{"compound": "single Rh adatom at a close-packed step on the W(110) surface", "method": "transition-state theory on PBEsol with r2SCAN+rVV10's prefactor", "remark": "the same calculation in r2SCAN+rVV10 missed its lab check on barriers", "k_terrace per path for hopping (T = 25 °C) [s⁻¹]": 0.018, "k_terrace per path for hopping (T = 100 °C) [s⁻¹]": 11, "k_terrace per path for hopping (T = 250 °C) [s⁻¹]": 18000, "k_terrace per path for hopping (T = 400 °C) [s⁻¹]": 1e+06}